Calculated properties

reaction of adsorbed cyclo[CCH(O)CH$_{2}$CH$_{2}$CHCHCH$_{2}$CH$_{2}$] with adsorbed O to adsorbed cyclo[CCH(O)CH$_{2}$CH$_{2}$CCHCH$_{2}$CH$_{2}$] and OH on Ir(111) by harmonic transition-state theory on RPBE//rev-vdW-DF2 => common logarithm of the rate constant of the forward reaction in s⁻¹ per site, at 200 °C and unit coverages -0.6, common logarithm of the rate constant of the forward reaction in s⁻¹ per site, at 300 °C and unit coverages 1.9, common logarithm of the rate constant of the forward reaction in s⁻¹ per site, at 400 °C and unit coverages 3.6, log₁₀(k_−1/s⁻¹), reverse step, per site with θ = 1 for each reacting adsorbate, T = 300 °C -1.0
bare (111) face of copper, reaction Ta(NMe2)5 → C10H29N5Ta* + H* (by C-H scission; Ta(NMe2)5 = pentakis(dimethylamido)tantalum) at a full inhibitor layer of acetylacetone (enol) (bound by Hacac → C5H7O2* + ½ H2; 2.7 per nm²), 1.48 nm² cell by optB88-vdW//r2SCAN+rVV10 (remark: not checked against measurements; an unconfirmed saddle; the inhibitors move aside, over an unknown barrier) => ΔE$_{TS}$ (vs. separated reactants) 0.53 eV, activation barrier from the adsorbed state 1.41 eV, shift of the transition-state energy by the inhibitor, inhibited less uninhibited surface, each at its best site 1.12 eV
O vacancy in amorphous In–Ga–Zn–O with a cation ratio In:Ga:Zn of 1:1:2 by DFT (r2SCAN) (remark: a learned potential made the glass; not checked against measurements) => sample-to-sample standard deviation of the long-range migration barrier out of the deepest site, charge state +2 0.15 eV
w-Al$_{0.75}$Sc$_{0.25}$N with 2.08% As on the anion sublattice, stress-free, one quasi-random Al36Sc12N47As cell by hybrid DFT (HSE06) => v$_{L}$ along c at constant D 9.28 km s⁻¹
hydroxylated anatase TiO2(001), with 4.7 terminal OH per nm², reaction O-H* + AlMe3 → O-AlMe2* + CH4 (first ligand exchange), 1.28 nm² cell by r2SCAN+rVV10 (remark: other bonds change too) => formed Al-O bond length in the final state (FS) 1.86 Å
180° domain wall parallel to (10$\bar{1}$0) in Al$_{0.741}$Zn$_{0.130}$Hf$_{0.130}$N (wurtzite, P6_3mc), the zigzag inversion boundary IDB*, one random arrangement of 216 sites by r2SCAN+rVV10 (remark: not checked against measurements) => areal energy density of the domain wall 188 mJ/m², mean domain-wall motion barrier (rigid planar wall, one step) 367 mJ/m²
gas-phase reaction Fe(CO)4(thf) → Fe(CO)3(thf) + CO, thf: tetrahydrofuran by a collision-limit estimate on r2SCAN-D4//PBE0-D3(BJ) (remark: not checked against measurements; a ground state's spin is unsure) => log10(k∞,max/s⁻¹) at 200 °C 4.8, log10(k∞,max/s⁻¹) at 300 °C 7.4, log10(k∞,max/s⁻¹) at 400 °C 9.2
amorphous In-Ga-Zn oxide (In:Ga:Zn = 3:1:2), Ga atom (bonded to 4 O; 3.84 Å from the defect) at interstitial H (charge +1; as a hydroxyl; nearest metals Zn at 2.5 Å, In at 2.5 Å, Zn at 2.7 Å, In at 2.8 Å and Ga at 3.5 Å) by LAK on r2SCAN geometries (remark: such values missed their lab check; a learned potential made the glass; includes a lasting rearrangement of the glass) => ⁷¹Ga quadrupole coupling C_Q (eQV_zz/h) -18.6 MHz
perovskite-type BaZrO$_{3}$, (001) film at +1% biaxial strain, space group Fmmm, pseudocubic axes a ≤ b by DFT (PBEsol) (remark: not checked against measurements; its symmetry isn't settled) => unit cell parameter a 4.220 Å, b 4.220 Å, length of lattice vector c 4.152 Å, volume per formula unit 73.93 Å^3, mean angle subtended at a shared anion by adjacent octahedral cations 173.1 °
SrF2(111), ligand transfer F* + Si(CH3)4 → CH3* + SiF(CH3)3, which hands CH3 to a top Sr atom (originally bonded to 7 F), 1.29 nm² cell by HSE06-D3(BJ)//r2SCAN+rVV10 (remark: not checked against measurements) => adsorption energy before reaction (negative if bound) -0.50 eV, ΔE$_{r}$ from isolated reactants to desorbed products 1.50 eV, E(adsorbed products) − E(separated reactants) 0.85 eV, desorption energy of the volatile product 0.65 eV
diamond (carbon), substitutional manganese dopant by hybrid DFT (HSE06) (remark: less sure for a partly filled d or f shell; the host's gap may be too narrow; this method missed its lab check) => donor level (+/0) above E$_{v}$ 1.38 eV, donor level (+/0) below E$_{c}$ 3.92 eV, acceptor level (0/-) above E$_{v}$ 3.10 eV, acceptor level (0/-) below E$_{c}$ 2.20 eV
am-Ga$_{2}$O$_{3}$, Ga atom (bonded to 4 O; 3.80 Å from the defect) at an O vacancy holding one H (charge -1; as H on metal; the missing O was bonded to 4 Ga; nearest metals Ga at 1.9 Å, Ga at 2.1 Å, Ga at 2.2 Å, Ga at 2.3 Å and Ga at 3.2 Å) by DFT (r2SCAN) (remark: not checked against measurements; a learned potential made the glass; metals trap two of the electrons, and in HSE06 such forms are almost never as stable as charge +1; without the cell's charged background, about 0.2 eV higher per unit of positive charge; with the core hole its sign may differ) => ΔE$_{B}$(Ga 1s, initial state) with respect to the pristine-film Ga average 0.19 eV, initial-state Ga 1s core-level shift (CLS) from the same atom's binding energy in the pristine structure 0.08 eV